Simulation summary

The (0001) surface of hcp Gd (P63/mmc) was studied in r2SCAN (remark: on (0001)), where its barrier to splitting adsorbed H2O in r2SCAN equals 0.13 eV, its energy of H2O's fragments side by side in r2SCAN equals -3.38 eV and its transition-state energy for splitting H2O in r2SCAN equals -0.51 eV.

Within r2SCAN, interstitial Na in gamma-Ca2SiO4 (Pnma) (remark: may include the filling of a band) is found to have a binding energy of one added Na atom of -2.48 eV and a voltage for one added Na atom of -2.48 V.

pyrochlore Lu2V2O7 (Fd-3m) (bands: r2scan, kelvin: 600) was studied in r²SCAN+DMFT on the frontier bands at 600 K, where its instantaneous local moment along one axis by DMFT on the frontier bands equals 1 μB.

A (310) slab of body-centered cubic W was studied in r2SCAN, where its work function equals 4.07 eV. As measured, it has a work function of 4.5 eV ((310) face, cold field emitter).

Within r2SCAN, a (110) slab of KLi3SiO4 (I4/m, tetragonal) (alt. termination) (remark: may be polar) is found to have a surface energy of 1.21 J/m2.

Within r2SCAN, a (101) slab of IrGe (Pnma, orthorhombic) is found to have a work function of 4.96 eV.

Within r²SCAN+rVV10, NaAlSe2 (I-42d) is found to have a magnetic moment of 0.00 μB/atom.

CuAlCl4 (P-42c) was studied in r2SCAN, where its shear modulus equals 8 GPa and its Young's modulus equals 20 GPa.